When the (110) surface of NbPt2Al3 (Pmc21) (7.4 Å film) is calculated with PBE, the specific surface energy is 1.4 J m-2.
When the (0001) surface plane of hexagonal TaSi2 (d_slab = 10.9 Å) is calculated with r2SCAN+rVV10 (remark: doubtful: it includes the strain energy of another functional's geometry), the specific surface energy is 2.8 J m-2.
When the (110) surface plane of beta-NiMn (d_slab = 12.2 Å) is calculated with PBE (remark: doubtful: it includes the strain energy of another functional's geometry), the specific surface energy is 1.7 J m-2.
We ran PET-OMAD-S (machine-learned potential) on the (11-20) surface of wurtzite InSb (P63mc) (9.2 Å film) and found that its specific surface energy is 0.4 J m-2.